α-cristobalite SiO2(101) with 4.9 single silanols per nm², reaction O-Si(nPr)Cl2* + H2O → O-Si(nPr)Cl(OH)* + HCl (co-reactant's ligand exchange; following O-H* + Si(nPr)Cl3 → O-Si(nPr)Cl2* + HCl; the grafted Si is bonded to one O of the surface), 1.63 nm² cell; RPBE//r2SCAN+rVV10 (remark: r2SCAN+rVV10 missed its lab check on barriers); forward reaction barrier from the adsorbed state: 0.70 eV; ΔE_TS with reactants at infinite separation as reference: 0.50 eV; E_b,rev referenced to the adsorbed products: 0.95 eV; max(E_j − E_i) over all states i and later states j of the reaction path, including the desorbed state: 0.70 eV
2×1-reconstructed Si(100) with both atoms of each dimer terminated by one H apiece, reaction Si-H* + Hf(MeCp)2Me2 → Si-Hf(MeCp)2Me* + CH4 (Hf(MeCp)2Me2 = dimethylbis(methylcyclopentadienyl)hafnium), slab cell with a surface area of 1.18 nm²; optB88-vdW//r2SCAN+rVV10 (remark: r2SCAN+rVV10 missed its lab check on barriers; crowded by its periodic images); transition-state energy relative to the adsorbed state: 1.05 eV
amorphous Si3N4 with 4.3 NH2 and 4.3 NH per nm², reaction Mo(C6H6)2 → Mo(C6H6)* + C6H6, 1.16 nm² cell; r2SCAN+rVV10 (remark: this method missed its lab check on barriers; a lower path may exist; its edge-sharing tetrahedra may be unusually reactive; one patch of a glass that a learned potential made; the saddle may be that of another motion; the slab has a lower form); transition-state energy relative to the adsorbed state: 2.09 eV
otherwise clean Si(001)-2×1, with its top three layers of Ge, reaction Cl* + H* → HCl(g) (recombinative desorption) at neighbouring atoms of two dimers in one row (Ge-Cl and Ge-H), lateral cell area of 2.36 nm²; rev-vdW-DF2//r2SCAN+rVV10 (remark: r2SCAN+rVV10 missed its lab check on barriers; a state with two lone dangling bonds may have a lower, spin-polarized form); barrier height: 1.05 eV; max(E_j − E_i) over all states i and later states j of the reaction path, including the desorbed state: 1.39 eV
amorphous Al2O3 with 7.2 OH/nm², reaction O-H* + Mo(NtBu)2(NMe2)2 → O-Mo(NtBu)2(NMe2)* + HNMe2 (Mo(NtBu)2(NMe2)2 = bis(tert-butylimido)bis(dimethylamido)molybdenum) at a full inhibitor layer of acetylacetone (enol) (bound by Hacac + OH* → C5H7O2* + H2O; 3.6 per nm²), less one molecule per cell,, slab cell with a surface area of 1.11 nm²; r2SCAN+rVV10 (remark: not checked against measurements; a lower path may exist; crowded by its periodic images; one patch of a glass that a learned potential made; the slab has a lower form); transition-state energy relative to the adsorbed state: 1.93 eV